Computed values

## tetragonal CdAs2 (I4_122), W atom occupying a Cd lattice site, 1 of 8 replaced
PBEsol results
substitution energy: 3.48 eV